DFT results

KGe₂V₃O₉ (P6₃/mmc) by r²SCAN+U -> calculated band gap E_g 1.43 eV
Hg2GeSe4 (I-4) by r²SCANh -> calculated band gap E_g 1.32 eV; vs experiment: band gap 1.17 eV (low-temperature tetragonal)
BaYAgTe3 (Cmcm) by hybrid DFT (HSE06) -> calculated band gap E_g 1.40 eV
Pd₄Th (Imma) by DFT (r2SCAN) -> calculated band gap E_g 0.00 eV
MgTh (P4/nmm) by DFT-PBEsol -> calculated band gap E_g 0.00 eV
HfP2S6 (Fdd2) by hybrid DFT (HSE06) -> calculated band gap E_g 3.24 eV
BiAsTe₃ (P2₁/m) by hybrid DFT (HSE06) -> calculated band gap E_g 0.87 eV
ordered Cd₀.₈Zn₀.₂Se (I-4) by hybrid DFT (HSE06) -> calculated band gap E_g 1.62 eV
Bi₂BaO₄ (C2/m) by hybrid DFT (HSE06) -> calculated band gap E_g 3.77 eV
NaLiTe (Pnma) by vdW-DF-cx -> calculated band gap E_g 2.39 eV
α-MoMnO₄ by r²SCANh -> calculated band gap E_g 3.10 eV
chalcopyrite-type NaPN₂ by DFT (r2SCAN) -> calculated band gap E_g 5.30 eV
Mg2GaSbN4 (Pmn21) by hybrid DFT (HSE06) -> calculated band gap E_g 2.64 eV
Sn₂AgTh (I4/mmm) by DFT (r2SCAN) -> calculated band gap E_g 0.00 eV
Cu2TiO3 (Cmc21) by hybrid DFT (HSE06) -> calculated band gap E_g 2.93 eV
BaBiO₄B (Pnma) by hybrid DFT (HSE06) -> calculated band gap E_g 5.04 eV
Ga₂MgSiN₄ (Pmn2₁) by hybrid DFT (HSE06) -> calculated band gap E_g 4.50 eV
Mg2Al4Si5O18 (Cccm) by hybrid DFT (HSE06) -> calculated band gap E_g 6.72 eV
SnTi₉O₂₀ (C2/m) by hybrid DFT (HSE06) -> calculated band gap E_g 3.44 eV
SnTlSe₃ (P-1) by hybrid DFT (HSE06) -> calculated band gap E_g 1.27 eV
Ba₃As₂P (P-62m) by DFT (r2SCAN) -> calculated band gap E_g 0.64 eV
TiK₂F₆ (P-3m1) by hybrid DFT (HSE06) -> calculated band gap E_g 7.26 eV
MnMg₃₀CuO₃₂ (P4/mmm) by r²SCAN+U -> calculated band gap E_g 0.61 eV
Al₄Rh₃ (R-3m) by r²SCAN+D4 -> calculated band gap E_g 0.00 eV